Simulation summary

* ZrSnS₄ (Imma, orthorhombic), Va_S⁰ (next to 1 Sn and 2 Zr), 24-atom cell: r²SCAN mean outward shift of the defect site's first shell of neighbours 0.091 Å, largest shift of a host atom 0.489 Å
* MgO, Va_O⁰, 54-atom cell: GGA-PBEsol mean outward shift of the defect site's first shell of neighbours 0.012 Å, largest shift of a host atom 0.012 Å
* MgCu4Sn (F-43m), neutral Mg vacancy, 24-atom cell: GGA-PBEsol mean outward shift of the defect site's first shell of neighbours -0.030 Å, largest shift of a host atom 0.179 Å
* In₅P₃Sb₂ (Cm, monoclinic), P_In⁰ (site 5 of 5), 30-atom cell: r²SCAN mean outward shift of the defect site's first shell of neighbours -0.119 Å, largest shift of a host atom 0.320 Å